{"formula": "HfZrO4 (HZO)", "sg": "Pc, #7", "case": "silicon–tantalum complex (Si_Hf–Ta_Hf), polar orthorhombic phase, Hf and Zr in alternate (001) planes, charge 0, spin 1/2, about C1 symmetry, nucleus: O with 1 Ta at 2.10 Å, 2 Zr at 2.15 to 2.20 Å and 1 Hf at 2.26 Å, 2.1 Å from the atom with the most spin", "xc": "DD-PBE0 on HSE06 geometries", "remark": "this charge is never the stable one", "isotropic ¹⁷O hyperfine coupling a [MHz]": 1.13, "axial ¹⁷O hyperfine coupling b (A∥ = a + 2b) [MHz]": -3.79, "net spin on the atom (in its Voronoi cell) [electrons]": 0.043}
{"formula": "beta-gallium oxide", "case": "fluorine–lithium complex (F_O–Li_Ga), charge +1, spin 1, on the Ga site with 4 O at a mean 1.84 Å and the O site with 3 Ga at a mean 1.91 Å, about Cs symmetry, nucleus: O with 2 Ga at 1.89 to 2.01 Å and 1 Li at 1.93 Å, with the most spin, mean of 2 alike", "xc": "DD-PBE0 on HSE06 geometries", "isotropic ¹⁷O hyperfine coupling a [MHz]": -31.1, "axial ¹⁷O hyperfine coupling b (A∥ = a + 2b) [MHz]": -63.3, "quadrupole coupling eQVzz/h of ¹⁷O [MHz]": -12.5, "net spin on the atom (in its Voronoi cell) [electrons]": 0.829}
{"formula": "corundum (alumina)", "case": "silicon–zinc complex (Si_Al–Zn_Al), charge +1, spin 1/2, about C1 symmetry, nucleus: O with 3 Al at 1.87 to 1.94 Å and 1 Zn at 2.06 Å, 2.56 Å from the atom with the most spin", "xc": "r²SCAN on HSE06 geometries", "remark": "in a test radical the isotropic part was over 25% off the all-electron value", "isotropic ¹⁷O hyperfine coupling a [MHz]": -32.8, "axial ¹⁷O hyperfine coupling b (A∥ = a + 2b) [MHz]": -29.3}
{"formula": "monoclinic zirconia", "case": "carbon–nitrogen complex (C_O–N_O), charge 0, spin 1/2, on the O site with 4 Zr at a mean 2.21 Å and the O site with 3 Zr at a mean 2.09 Å, about C1 symmetry, nucleus: O with 4 Zr at 2.12 to 2.28 Å, 3.4 Å from the atom with the most spin", "xc": "PBEsol on HSE06 geometries", "remark": "this charge is never the stable one", "isotropic ¹⁷O hyperfine coupling a [MHz]": -7.01, "axial ¹⁷O hyperfine coupling b (A∥ = a + 2b) [MHz]": -2.34, "quadrupole coupling eQVzz/h of ¹⁷O [MHz]": -0.96, "net spin on the atom (in its Voronoi cell) [electrons]": 0.019}